Computed values

rev-vdW-DF2 predicts that SiH3 adsorbed on the Si-terminated TaSi2(10-12) surface pre-covered by 17.7 Ta nm⁻² (1.53 nm² of surface per periodic cell) (remark: an adsorbed state may be short-lived; the layer has a lower arrangement that the search missed) has a shortest Si–Ta bond length between adsorbate and surface of 2.56 Å, a shortest H–Ta bond length between adsorbate and surface of 1.96 Å and a d_max(Si-H) within the adsorbate of 1.67 Å.